HSE gives BeHgZn₃Se₅ (#5) (ordered, space group C2, 50% unlike pairs) an E_rel (reference: Imm2 ordering, 40% unlike pairs) of -0.993 meV/atom.